Computed values

Fe2N3NaSr2 (Cc) | r²SCAN | mean bond length between the Sr site and its 5 nearest neighbours 2.727 Å